With HSE06@PBE, we obtain for 2H-LiTaS2 (P63/mmc) (-1.5% uniaxial strain along [1-100]) a calculated energy gap of 1.1 eV.